Simulation summary

Formula; System; Method; Remark; Result
an O vacancy in amorphous In-Ga-Zn oxide (In:Ga:Zn = 4:2:3); mean over sites; HSE06; "a learned potential made the glass; probably too shallow; leaves out levels buried in the valence band, so may be too shallow; some of its traps are shallow in r2SCAN, and may ionise in a larger cell"; occupied KS defect level relative to the CBM, charge state 0 -1.07 eV
one H substituting for O in amorphous In-Ga-Zn oxide (In:Ga:Zn = 2:1:1); N = 3 sites, environment 1 In + 2 Ga, mean; HSE06; "a learned potential made the glass; not checked against measurements; leaves out levels buried in the valence band; some of its traps are shallow in r2SCAN, and may ionise in a larger cell"; occupied KS defect level relative to the CBM, charge state -1 -0.90 eV
an O vacancy in amorphous In-Ga-Zn oxide (In:Ga:Zn = 2:1:3); mean over sites; HSE06; "a learned potential made the glass; probably too shallow; leaves out levels buried in the valence band, so may be too shallow; some of its traps are shallow in r2SCAN, and may ionise in a larger cell"; occupied KS defect level relative to the CBM, charge state 0 -1.04 eV
H_i in a-In-Zn-O (In:Zn = 1:2); averaged over sites; HISS; "a learned potential made the glass; not checked against measurements; leaves out levels buried in the valence band, so may be too shallow; some of its traps are shallow in r2SCAN, and may ionise in a larger cell"; filled Kohn-Sham defect level relative to the conduction band minimum (charge -1, as a hydroxyl beside two trapped electrons) -0.97 eV